Computed values

trigonal RhIr₂ (#164) by optB88-vdW => density of states within about 0.2 eV of the Fermi level 1.014 states/eV per atom, mean Fermi velocity 6.203 10⁵ m/s
tetragonal LuScSe₂ (#123) by HISS+SOC => density of states within about 0.2 eV of the Fermi level 0.448 states/eV per atom, mean Fermi velocity 8.122 10⁵ m/s
orthorhombic Ge₅Si₂C (#35), pressure: 16 GPa by DFT-LDA => density of states within about 0.2 eV of the Fermi level 0.040 states/eV per atom
Mg4Sc4ZnCu (Cmmm) by BEEF-vdW => density of states within about 0.2 eV of the Fermi level 1.108 states/eV per atom
orthorhombic NbTa₃Si₂ (#42), in the unit cell of HfTa₃Si₂ by r²SCAN+SOC => density of states within about 0.2 eV of the Fermi level 0.469 states/eV per atom
tetragonal Ti₆Ga₂C (#123) by HSE12s => density of states within about 0.2 eV of the Fermi level 0.681 states/eV per atom
PtNi2Ga (P4/mmm) by HSEsol => density of states within about 0.2 eV of the Fermi level 0.244 states/eV per atom, spin polarisation near the Fermi level -23.90 %, largest spin moment on one atom 0.691 μB
tetragonal Y₂BiO₂ (#139), +2.4% (100) biaxial strain by hybrid DFT (HSE06) => density of states within about 0.2 eV of the Fermi level 0.102 states/eV per atom, mean in-plane stress, positive in tension 2.797 GPa